Calculated properties

Y2Fe4SiGe3 in Amm2 was studied in DFT-PBEsol, where its E<sub>form</sub> equals -0.60 eV/atom. K<sub>3</sub>Ca<sub>2</sub>F<sub>7</sub> in I4/mmm was studied in PET-MAD-S 1.6 (machine-learned potential), where its E<sub>form</sub> equals -3.58 eV/atom. Within DFT-PBEsol, La₂ZrInO in P4/mmm is found to have an E<sub>form</sub> of -1.33 eV/atom. Within rev-vdW-DF2, GeS<sub>2</sub> in P4<sub>2</sub>/nmc is found to have an E<sub>form</sub> of -0.39 eV/atom. As measured, GeS2 (phase not stated) has a formation enthalpy of -125.4 kJ/mol (298 K). Sc<sub>2</sub>AuAl<sub>3</sub> in R-3m was studied in DFT-HSE06 (remark: doubtful: it includes the strain energy of another functional's geometry), where its E<sub>form</sub> equals -0.65 eV/atom. Within vdW-DF3-opt1, MgAg<sub>2</sub>TiS<sub>4</sub> in I-42m is found to have an E<sub>form</sub> of -0.94 eV/atom. Ca<sub>4</sub>Pd<sub>4</sub>ZnHg in C2/m was studied in DFT-r2SCAN, where its E<sub>form</sub> equals -0.71 eV/atom. Within DFT-PBEsol, Ca<sub>2</sub>Ni<sub>3</sub>P<sub>4</sub> in P-4m2 is found to have an E<sub>form</sub> of -0.91 eV/atom. Sc<sub>2</sub>MgSi<sub>2</sub> in P4/mbm was studied in DFT (LDA), where its E<sub>form</sub> equals -0.74 eV/atom. Ti<sub>3</sub>Rh in Pm-3n was studied in OFR2, where its E<sub>form</sub> equals -0.41 eV/atom. Cd<sub>3</sub>Hg<sub>3</sub>S<sub>4</sub>Se<sub>2</sub> in P3m1 was studied in DFT (LDA), where its E<sub>form</sub> equals -0.43 eV/atom. Within MACE-MPA-0 (machine-learned potential), TaMoInC in P-3m1 is found to have an E<sub>form</sub> of -0.21 eV/atom.